Compound  Symmetry  Case  Method  Computed VBM–CBM gap [eV]
YSc4N5  No. 12  -1% biaxial strain in the (001) plane  DFT (LDA)  0.00
In2GaYN4  No. 8  -  PBE0@PBE  1.89
W2CSi  No. 166  -  WC  0.00
RbKSn2O3  No. 166  -0.5% biaxial strain in the (0001) plane  HSE06@PBE  1.60